First-principles data

We ran DD-PBE0 on HSE06 geometries on Si on Zn's site next to a vacancy of Zn in wurtzite ZnO (P63mc) (charge +2, spin 1, about Cs symmetry, nucleus: Zn with 4 O at 1.93 to 2.01 Å, 2.01 Å from the atom with the most spin, mean of 2 alike) (remark: the isotropic part lacks core polarization) and found that its isotropic hyperfine coupling constant of ⁶⁷Zn is -8.84 MHz and its Zn-67 anisotropic HFCC A_dip (A∥ = A_iso + 2A_dip) is 1.11 MHz.